Calculated properties

gaseous SF5Cl⁺, doublet, cation of: chloropentafluorosulfur
functional: ωB97X-D3(BJ)
zero-point energy: 0.517 eV
lowest harmonic vibrational wavenumber: 113 1/cm
highest harmonic frequency: 1033 1/cm

dissociation of adsorbed CH<sub>3</sub>C(CH<sub>2</sub>)O into adsorbed CH<sub>3</sub>C(CH)O and H on Cu(111)
functional: harmonic transition-state theory on RPBE//rev-vdW-DF2
log10 k<sub>fwd</sub> (s⁻¹) at 200 °C: 2.2
log10 k<sub>fwd</sub> (s⁻¹) at 300 °C: 4.1
log10 k<sub>fwd</sub> (s⁻¹) at 400 °C: 5.4
log10 of the reverse rate constant in s⁻¹ at 300 °C, per site at unit coverages: 5.2

α-quartz silicon dioxide in P3<sub>2</sub>21, #154, substitutional Ag on the Si site (Ag<sub>Si</sub>), charge state -1
functional: r2SCAN
remark: such values missed their lab check
initial-state O 1s core-level binding-energy shift relative to the perfect crystal, averaged over 4 atoms 2.0 Å from the defect center: -1.61 eV
initial-state O 1s core-level binding-energy shift relative to the perfect crystal, averaged over 2 atoms 3.5 Å from the defect center: -0.88 eV
initial-state O 1s core-level binding-energy shift relative to the perfect crystal, averaged over 2 atoms 3.6 Å from the defect center: -0.84 eV
initial-state O 1s core-level binding-energy shift relative to the perfect crystal, averaged over 2 atoms 3.9 Å from the defect center: -0.78 eV
initial-state O 1s BE shift vs. pristine bulk (one atom, 4.0 Å from defect center): -0.88 eV

bare rutile TiO2(110), reaction SiMe3(NMe2) → SiMe3* + NMe2* (dissociative adsorption), 1.15 nm² cell
functional: r2SCAN+rVV10
remark: sensitive to the slab's thickness
net Bader charge of the reacting Ti atom at the saddle point: 2.32 e
net Bader charge of the reacting O atom at the saddle point: -1.25 e
net Bader charge of the reacting Si atom at the saddle point: 2.93 e
net Bader charge of the reacting N atom at the saddle point: -1.30 e

Li-Hf co-doped wurtzite GaN with 12.5% Li and 25% Hf on the cation sites, unstressed, disorder represented by a single Ga<sub>30</sub>Hf<sub>12</sub>Li<sub>6</sub>N<sub>48</sub> quasirandom cell
functional: PBEsol
remark: not checked against measurements
static relative permittivity ε<sub>r</sub> normal to c at constant strain: 11.24
ε<sub>33</sub>^S (static): 18.45

indium-doped ZrO<sub>2</sub> in the polar Pca2_1 phase, In on 6.25% of cation sites with compensating V_O on 1.56% of O sites, (001) thin film under -2% epitaxial strain, equal biaxial, one Zr<sub>30</sub>In<sub>2</sub>O<sub>63</sub> SQS supercell, single-domain, Cartesian 1 along the longest lattice vector of the polar cell, 3 along +P with fluorite as the zero of polarization
functional: r2SCAN+rVV10
remark: not checked against measurements; functionals disagree widely
d33,f (clamped film, out-of-plane): -1.77 pm/V

bare α-Al2O3(0001), C atom (bonded to 2 F and 2 C; one of 4 alike) of intact adsorbed octafluorocyclobutane, coverage 0.73 per nm²
functional: r2SCAN ΔSCF on r2SCAN+rVV10 geometries
remark: not checked against measurements
initial-state part of the C 1s shift (relative to C bonded to 2 F and 2 C in gaseous C4F8): 0.71 eV

dissociation of adsorbed CH<sub>3</sub>NH<sub>2</sub> into adsorbed CH<sub>3</sub>NH and H on W(110)
functional: RPBE//rev-vdW-DF2
remark: not checked against measurements
reaction energy for separately adsorbed reactants and products: -0.65 eV

peroxide defect formed by hole self-trapping (charge state +2) in amorphous In-Ga-Zn-O (In:Ga:Zn = 4:1:1), on atoms within a few Å of an O site at the top of the valence band, originally bonded to Zn at 2.01 Å, Zn at 2.02 Å, In at 2.13 Å, In at 2.27 Å
functional: HSE06
remark: a learned potential made the glass; not checked against measurements, and a related check on crystals missed; one site in one model
(+2/0) level's depth below the conduction band minimum: 1.08 eV
(+2/0) level relative to the valence band maximum: 1.02 eV

surface step C<sub>2</sub>H<sub>4</sub>* + O* → CH<sub>2</sub>CH* + OH* on the (111) face of molybdenum
functional: harmonic transition-state theory on RPBE//rev-vdW-DF2
log10 of the forward rate coefficient in s⁻¹ per surface site at 200 °C, for unit coverages of the reactants: 3.0
log10 of the forward rate coefficient in s⁻¹ per surface site at 300 °C, for unit coverages of the reactants: 4.7
log10 of the forward rate coefficient in s⁻¹ per surface site at 400 °C, for unit coverages of the reactants: 5.9
log10 of the reverse rate constant in s⁻¹ at 300 °C, per site at unit coverages: 7.3

gaseous FeI2(CO)2⁺, quartet, rearranged, cation of: dicarbonyldiiodoiron
functional: PBE0-D3(BJ)//ωB97X-D3(BJ)
remark: the doublet is spin-contaminated, so the true gap may differ much
relative electronic energy of the doublet state (quartet = 0): 0.44 eV

interfacial W in the Ru(0001)/bcc-Ta(110) coincidence-lattice supercell, one solute atom per 0.76 nm², with Ta strained 0.2% and -1.8% to fit a 6:5 surface-cell match at 19.5° rotation
functional: RPBE
remark: the same calculation in r2SCAN missed its lab check; an idealized interface, with no sites tried inside the Ta; the conductor would break within itself first
Rice-Wang strengthening energy per solute atom (positive = strengthening, negative = embrittling), solute remaining on the Ru surface: -0.25 eV

polar orthorhombic (space group No. 29) HfO<sub>2</sub> co-substituted with Gd (6.25% of cation sites) and Ti (3.12% of cation sites) plus compensating O-site vacancies (1.56% of O sites), unstressed, disorder represented by a single Hf<sub>29</sub>Gd<sub>2</sub>TiO<sub>63</sub> quasirandom cell
functional: PBEsol
remark: not checked against measurements
Hill bulk modulus, B<sub>H</sub>: 212 GPa
Hill-averaged shear modulus: 101 GPa

TaAs (tantalum arsenide) in I4<sub>1</sub>md, #109, isolated 1.76 nm thick (001) slab, thickness: 12 atomic layers, termination: asymmetric (Ta on top), temperature: 300 K, transport axis: in-plane <100> with the higher conductance
functional: RPBE on rescaled r2SCAN geometries
remark: not checked against measurements
ballistic conductance per unit width G/W: 6.74 G₀/nm
ballistic conductance per unit area: 0.294 ×10¹⁵ S/m²
Sharvin conductance per unit area relative to the bulk value: 7.27
(σ/τ)/(σ/τ)_bulk at equal constant τ: 4.97
majority-spin fraction of the ballistic conductance: 45 %

isolated neutral Co–La diatomic system, lowest state found, impact parameter b = 0, vs. E<sub>cm</sub>
functional: scalar-relativistic LDA
remark: not checked against measurements
distance of closest approach at 1 eV: 1.515 Å
distance of closest approach at 3 eV: 1.480 Å
distance of closest approach at 10 eV: 1.391 Å
distance of closest approach at 30 eV: 1.248 Å
distance of closest approach at 100 eV: 1.044 Å
distance of closest approach at 300 eV: 0.847 Å

added K atom in a-Si<sub>4</sub>O<sub>5</sub>N<sub>2</sub>, charge +1 e, most stable site in each amorphous cell, cell-averaged
functional: r2SCAN
remark: this method missed its lab check; a learned potential made the glass
shortest K–X distance (X = any atom): 2.71 Å

otherwise clean Ge(001)-2×1, with its top layer of Si, reaction H* + H* → H2(g) (recombinative desorption) at neighbouring atoms of two dimers in one row (Si-H and Si-H), 2.56 nm² cell
functional: transition-state theory on rev-vdW-DF2//r2SCAN+rVV10
remark: r2SCAN+rVV10 missed its lab check on barriers; a bare dimer is flat rather than buckled in some state; a state with two lone dangling bonds may have a lower, spin-polarized form
log10[k(300 °C)/s⁻¹]: -3.2
log10[k(400 °C)/s⁻¹]: -0.6
log10[k(500 °C)/s⁻¹]: 1.3

formation of surface-bound CHCCHCHCC from adsorbed cyclo[C(CH)CCCHCH] on the Si termination of PtSi(011) (lattice constants b < a < c)
functional: RPBE//rev-vdW-DF2
remark: not checked against measurements
reaction energy for separately adsorbed reactants and products: 0.22 eV

NH adsorption on Ru/Si-terminated CsCl-type RuSi(110)
functional: rev-vdW-DF2
Bader charge on the adsorbate (net): -1.09 e
ΔWF on adsorption, 0.97 nm² per adsorbate: -0.31 eV
highest harmonic vibrational frequency of the adsorbate: 3417 1/cm

a-InGaZnO (In:Ga:Zn = 5:1:6), O atom (bonded to 2 In and 2 Zn; to 1 In and 2 Zn without the defect; 3.79 Å from the defect) at an O vacancy holding one H (charge +1; as H on metal; the missing O was bonded to 2 In and 2 Zn; nearest metals Zn at 2.0 Å, In at 2.3 Å, Zn at 2.4 Å, In at 2.5 Å and Zn at 2.9 Å)
functional: LAK on r2SCAN geometries
remark: such values missed their lab check; a learned potential made the glass
nuclear quadrupole coupling constant C_Q of ¹⁷O: 2.87 MHz

rutile TiO2 with 2 Te for Ti in 8 formula units, one quasi-random cell, stress-free, space group Cm
functional: r2SCAN+rVV10
remark: not checked against measurements
avg. bond distance for Ti: 1.957 Å
length of the shortest bond to any titanium atom: 1.782 Å
effective coordination number of Ti: 5.6
maximum Ti displacement from the ideal position: 0.24 Å
avg. bond distance for Te: 2.037 Å
length of the shortest bond to any tellurium atom: 1.908 Å

dissociation of adsorbed TiF into adsorbed Ti and adsorbed F on the Si-terminated (111) surface of C54 TiSi<sub>2</sub>
functional: harmonic transition-state theory on RPBE//rev-vdW-DF2
log10 k<sub>fwd</sub> (s⁻¹) at 200 °C: 1.4
log10 k<sub>fwd</sub> (s⁻¹) at 300 °C: 3.3
log10 k<sub>fwd</sub> (s⁻¹) at 400 °C: 4.6
log10 of the reverse rate constant in s⁻¹ at 300 °C, per site at unit coverages: 12.3

SiO<sub>2</sub> on Si<sub>0.75</sub>Ge<sub>0.25</sub>(001) biaxially strained to the Si lattice constant, O atom (bonded to 2 Si at 1.61 Å with an angle of 157°; 3.5 Å from the defect's centre; 2.2 Å into the amorphous SiO2 from the interface) at a Si dangling bond (backed by three Si) with As in place of the Si (charge 0; 0.6 Å into the Si0.75Ge0.25 from the interface) in a stack
functional: HSE06 ΔSCF
remark: atoms' shifts narrowly missed their lab check; one small model of the interface; the alloy is an ordered stand-in
ΔE<sub>B</sub>(O 1s) referenced to the average line position inside the a-SiO<sub>2</sub> layer without the defect: -0.14 eV

Ca<sub>2</sub>ZrO<sub>4</sub> in Pbca, #61
functional: HSE06 on r2SCAN+rVV10 geometries
computed E<sub>gap</sub>: 5.6 eV